DFT results

When a Mn_Zn center in ZnO (charge +2, spin 3/2, about Cs symmetry, nucleus: Zn with 4 O at 1.93 to 2.13 Å, 3.32 Å from the atom with the most spin, mean of 2 alike) is calculated with HSE, the ⁶⁷Zn electric quadrupole coupling e²qQ/h is 25.6 MHz, the quadrupole asymmetry parameter is 0.15, the net unpaired spin inside the atomic Voronoi polyhedron is 0.004 electrons, the local s-channel spin population (PAW-sphere projection) is 0.002 electrons and the N_p↑ − N_p↓ in the atom's PAW sphere is 0.002 electrons.
We ran DD-PBE0 on HSE06 geometries on a Zn_Ga center in monoclinic InGaZnO4 in P2/m (Ga and Zn ordered in rows, charge 0, spin 1/2, about Cs symmetry, nucleus: Zn with 5 O at 1.96 to 2.17 Å, 2.07 Å from the atom with the most spin, mean of 2 alike) and found that its ⁶⁷Zn electric quadrupole coupling e²qQ/h is 19.4 MHz and its net unpaired spin inside the atomic Voronoi polyhedron is -0.002 electrons.